With DFT-PBEsol, we obtain for KCe$_{2}$FeO$_{6}$ [R-3, No. 148] a minimum optical phonon frequency ω$_{min}$ at the Γ point (imaginary modes negative) of 74.20 cm⁻¹. Calculations on CdHgTe$_{2}$ [Pmm2, No. 25] with Stillinger-Weber (force field) yield a minimum optical phonon frequency ω$_{min}$ at the Γ point (imaginary modes negative) of 27.87 cm⁻¹. With DFT (r2SCAN), we obtain for CdZrPbO$_{5}$ [P-1, No. 2] (remark: without LO-TO splitting) a highest-frequency Γ mode without LO–TO splitting of 696 cm⁻¹. With DFT-PBEsol, we obtain for PbTi$_{2}$SnO$_{6}$ [Amm2, No. 38] (remark: doubtful) a total (electronic + ionic) dielectric constant of 37.8. With DFT (r2SCAN), we obtain for NbV$_{2}$ [Fd-3m, No. 227] (remark: without LO-TO splitting) a highest-frequency Γ mode without LO–TO splitting of 342 cm⁻¹. With hybrid DFT (HSE06), we obtain for In$_{2}$AlGaSe$_{4}$ [Cm, No. 8] a unit cell dimension a of 6.367 Å, a b-axis length of 12.73 Å, a c lattice constant of 6.396 Å, a density ρ of 4.716 g/cm3, an avg. NN distance r$_{NN}$ of 2.550 Å and an interaxial angle β in the conventional cell of 119.2 degrees. In experiments on unstrained Si (phase not stated), the smallest direct gap is 3.4 eV (4.2 K, at the Γ point). Calculations on hexagonal diamond Si (+1% [0001] uniaxial strain, lateral dimensions fixed) with HSE12 yield a calculated lowest direct bandgap of 2.111 eV, an elastic strain energy of 1.401 meV per atom and a stress along the uniaxial loading direction (positive for tension) of 2.289 GPa. Calculations on Ga$_{2}$Al$_{2}$P$_{3}$Sb [R3m, No. 160] with DFT (r2SCAN) yield a conduction-band effective mass of 0.19 mₑ.